Simulation summary

[rev-vdW-DF2//r²SCAN+rVV10] Si0.5Ge0.5(100)-(2×1), with one H on each dimer atom, etch step (*Ge)2(*SiH)GeH + I(g) → (*Ge)2(*SiH)Ge• + HI(g) (I• taking H), 1.22 nm² cell (remark: not checked against measurements; one random arrangement of the alloy; without the halogen atom's spin-orbit coupling): ΔE_rxn (separated reactants → separated products) = -0.36 eV
[r²SCAN+rVV10//rev-vdW-DF2] the reaction CHCHCHCHCH* → CHCHCHCHC* + H* on Ru(0001) (remark: not checked against measurements): reaction energy for separately adsorbed reactants and products = -0.52 eV
[optB88-vdW//r²SCAN+rVV10] amorphous Al₂O₃ surface with an OH density of 7.2 nm⁻², reaction [C2H5O]* + HfCl4 → Cl* + [C2H5O]HfCl3 at a full inhibitor layer of ethanol (bound by EtOH + OH* → C2H5O* + H2O; 5.4 per nm²), 1.11 nm² surface unit cell (remark: not checked against measurements; one patch of a glass that a learned potential made; the slab has a lower form): ΔE_rxn (separated reactants → separated products) = -0.26 eV
[r²SCAN+rVV10] W(110) surface, no adsorbates or surface termination groups, reaction Br* + H* → HBr (ligand's removal by adsorbed hydrogen; following HBr → Br* + H*), surface cell area 1.13 nm² (remark: not checked against measurements): ΔE_rxn (separated products) = 3.29 eV
[r²SCAN+rVV10//rev-vdW-DF2] the reaction SiH2Br2* → SiHBr2* + H* on Si-terminated C49-TiSi2(021) (axes a < c < b) (remark: not checked against measurements): reaction energy for separately adsorbed reactants and products = -1.21 eV
[rev-vdW-DF2] reaction Sc(N(CH3)2)2* + H* → Sc(N(CH3)2)* + HN(CH3)2* on Al/Sc-terminated Al3Sc(111) (remark: this method puts whole depositions too far uphill): reaction energy for separately adsorbed reactants and products = 0.70 eV
[r²SCAN+rVV10] clean (100) surface of TiC, etch step Cl2(g) → 2 Cl (each on 1 Ti) (Cl2 breaking its Cl-Cl bond), surface unit cell of 1.21 nm² (remark: not checked against measurements): E(product) − E(separated reactants) = -2.67 eV
[RPBE//rev-vdW-DF2] H elimination from cyclo[CH₂CH₂CHCHCH]* on Ir(111) to give CpH* + H* (remark: not checked against measurements): reaction energy for separately adsorbed reactants and products = -0.32 eV
[HSE06-D3(BJ)//r²SCAN+rVV10] otherwise H-covered Si(110), reaction GaCl3(g) → GaCl2* + Cl* (dissociative adsorption) at two bonded surface atoms (bare Si and bare Si), 1.25 nm² cell (remark: not checked against measurements): energy of the product relative to the separated reactants = -3.01 eV
[RPBE//rev-vdW-DF2] the reaction Ti(N(CH3)2)* + H* → Ti* + HN(CH3)2* on Al-terminated γ-TiAl(110) (remark: this method puts whole depositions too far uphill): reaction energy for separately adsorbed reactants and products = 0.70 eV
[rev-vdW-DF2] reaction MoH₂* + H* → MoH* + H₂* on the Mo(111) surface (remark: this method puts whole depositions too far uphill): reaction energy for separately adsorbed reactants and products = 1.05 eV
[r²SCAN+rVV10] amorphous WO₃ with 4.1 OH/nm² (model of the native oxide on W), reaction Hf(MeCp)2Me2 → Hf(MeCp)2Me* + Me* (Hf(MeCp)2Me2 = dimethylbis(methylcyclopentadienyl)hafnium), 1.46 nm² surface unit cell (remark: not checked against measurements; one patch of a glass that a learned potential made): reaction energy before product desorption, relative to the separated reactants = -1.40 eV
[r²SCAN on r²SCAN+rVV10 geometries] As₂Se₃ glass, reaction As-As + H2O → As-OH + H-As of one molecule with one As-As bond, at one 2.57 Å bond picked for a low transition state and for a low product, with the attacked As bonded to 2 Se and 1 As, and the leaving As to 2 Se and 1 As at angles of 97° and 98° to the bond (remark: the same calculation in r2SCAN+rVV10 missed its lab check on reaction energies; a learned potential made the glass): reaction energy relative to the gas-phase molecule and the pristine glass (negative = exothermic) = 0.48 eV
[RPBE//rev-vdW-DF2] H-elimination step cyclo[CH₂CH₂CH₂CH₂CH₂CH₂]* → cyclo[CH₂CH₂CH₂CH₂CH₂CH]* + H* on an Ni(111) slab (remark: not checked against measurements): reaction energy for separately adsorbed reactants and products = 0.69 eV
[RPBE//rev-vdW-DF2] reaction AlH2(acac)* → AlH(acac)* + H* on Cu(111), acac: acetylacetonate (remark: this method puts whole depositions too far uphill): reaction energy for separately adsorbed reactants and products = -0.26 eV
[r²SCAN+rVV10//rev-vdW-DF2] COOH_ads → CO₂_ads + H_ads step on the Ru/Si-terminated surface of CsCl-type RuSi(110) (remark: not checked against measurements): reaction energy for separately adsorbed reactants and products = 0.10 eV